Calculated properties

amorphous InGaZnO4 (cooled at 3 K/ps), Zn atom (bonded to 4 O; 2.98 Å from the defect) at an O vacancy holding two H (charge +2; as one H on metal and a hydroxyl; the missing O was bonded to 1 In, 1 Ga and 1 Zn; nearest metals In at 2.0 Å, Ga at 2.0 Å, Zn at 2.5 Å, Zn at 2.9 Å and Ga at 2.9 Å)
functional: DFT (r2SCAN)
remark: not checked against measurements; a learned potential made the glass; without the cell's charged background, about 0.2 eV higher per unit of positive charge; with the core hole its sign may differ
initial-state Zn 1s core-level binding energy shift relative to the Zn average in the defect-free film: 0.31 eV
initial-state contribution to the Zn 1s binding energy shift, referenced to the same atom with no defect present: 0.05 eV